[HSEsol] Ga4AlP2As3 [I-4m2]: calculated band gap = 1.98 eV
[rSCAN] Ag2In [P63/mmc], at 2.5 GPa: density of states within about 0.2 eV of the Fermi level = 0.229 states/eV per atom